Calculated properties

crystal, symmetry, functional, result
Cd4MgSe3Te2, R3m, r²SCAN, "lowest ω_opt(Γ) (< 0 if imaginary) 22.00 cm⁻¹; orientation-averaged phonon thermal conductivity at 300 K 4.776 W/(m K); lattice thermal conductivity perpendicular to the c axis at 300 K 5.292 W/(m K); κl,avg (300 K, no isotope scattering) 4.871 W/(m K)"
AuNiRh4, P4/mmm, GAM, lowest ω_opt(Γ) (< 0 if imaginary) 57.54 cm⁻¹